Crystal	Method	Remark	E_f(V_Ru) [eV]	Ruthenium self-interstitial formation energy [eV]
Ru self-diffusion along the Σ7 (0001) twist grain boundary in hcp Ru	RPBE	the same calculation in r2SCAN missed its lab check	1.77	4.40